First-principles data

[r²SCAN on r²SCAN+rVV10 geometries] clean Rh(111), surface Rh atom (bonded to 9 Rh, and to Mo of the adsorbate; 0.1 Å above the adsorbate-free surface's top heavy atom) beside the adsorbed product of the step MoO2Cl2 → MoO2Cl* + Cl*, coverage 1.01 × 10¹⁴ cm⁻² (remark: the product may have lower forms): ground-state partial charge on Rh from Bader analysis = -0.24 e, net Bader charge of the core-ionized rhodium atom, core-hole charge included = -0.33 e